Simulation summary

Sr2Au6Zn3 (R-3c); r2SCAN; lightness (L*): 84; a* coordinate in CIELAB color space: -2; b* value: 2; CIELAB chroma: 3